1. amorphous Pr₀.₉Ti₀.₁O₀.₉₄N₀.₄ on top of 4H-SiC: r²SCAN (remark: a learned potential made the glass) insulator density 5.886 g cm⁻³, ε_inf (insulator) 4.932